Calculated properties

Calculations on the (100) surface of Sc5AlN6 (C2/m) (13.4 Å film) with LDA (remark: doubtful: it includes the strain energy of another functional's geometry) yield a specific surface energy of 1.44 J m⁻².